DFT results

a mean-field microkinetic model on rev-vdW-DF2 (worse than guessing on published processes) gives Mo(110) surface under thermal ALD of Mo with MoF5, CH3CH2I and H2 supplied in turn (doses: 10 Pa for 2 s then 100 Pa for 10 s then 100 Pa for 10 s, with 5 s purges) (remark: this model missed its lab check; by-products leave only because the model's crowding weakens their binding; self-limited growth, with solid Mo2C favoured) a net Mo GPC at 400 °C of 2.4 atoms/nm².

a mean-field microkinetic model on optB88-vdW//rev-vdW-DF2 (worse than guessing on published processes) predicts that thermal ALD of Mo3Si on Si-terminated Mo3Si(110) using MoCl4 and then Si3H8 (doses: 10 Pa for 2 s then 100 Pa for 10 s, with 5 s purges) (remark: this model missed its lab check; some by-products' volatility is assumed; self-limited growth, off the film's composition) has a net Mo GPC at 100 °C of 3.1 atoms/nm² and a net Si GPC at 100 °C of 6.3 atoms/nm².

a mean-field microkinetic model on r2SCAN+rVV10//rev-vdW-DF2 (worse than guessing on published processes) gives thermal atomic layer deposition of MoSi2 from MoO2Cl2 followed by SiH3N(CH3)2 on the Si-terminated (112) surface of tetragonal MoSi2 (doses: 10 Pa for 2 s then 100 Pa for 10 s, with 5 s purges) (remark: this model missed its lab check; some by-products' volatility is assumed; saturation is unsure, as dense layers rebuild the surface; no growth of MoSi2, with solid SiO2 favoured; that may be false, as this functional puts deposition too far uphill) a net Mo GPC at 200 °C of 0.00 atoms/nm², a net Si GPC at 200 °C of 0.00 atoms/nm², a net Mo GPC at 400 °C of 0.00 atoms/nm² and a net Si GPC at 400 °C of 0.00 atoms/nm².